Al2Mo3N6 in P63/mcm; r2SCAN meta-GGA; bulk modulus B 286 GPa
Zr8ZnAl5 in Cmmm; r2SCAN meta-GGA; bulk modulus B 112 GPa
La3CuO6 in P2/m; r2SCAN+U+rVV10; bulk modulus B 134 GPa
YInAl2O6 in Pmn2_1; r2SCAN meta-GGA; bulk modulus B 214 GPa
Zr2Al5Ge in Cmmm; GGA-PBEsol; bulk modulus B 112 GPa
InZr2N3 in P-3m1; r2SCAN meta-GGA; bulk modulus B 129 GPa
ScHfSi4 in Amm2; r2SCAN meta-GGA; bulk modulus B 111 GPa
corundum-type vanadium(III) oxide; r2SCAN meta-GGA; bulk modulus B 199 GPa [experimental value: bulk modulus = 175 GPa (karelianite, isothermal, high-pressure XRD)]